Simulation summary

β-Si3N4(0001) (θ_F = 6.0 nm⁻², θ_NH = 6.0 nm⁻²), ligand transfer F* + AlCl2(CH3) → Cl* + AlFCl(CH3), which hands Cl to a top Si atom (originally bonded to 3 N and 1 F), 1.50 nm² cell / r2SCAN+rVV10 / d_Cl-Si (new bond, product): 2.07 Å